r2SCAN meta-GGA run on cubic Rb2Sb6Sn2Zn3 (space group I-43m) finished: cell volume per atom = 30.3 Å3/atom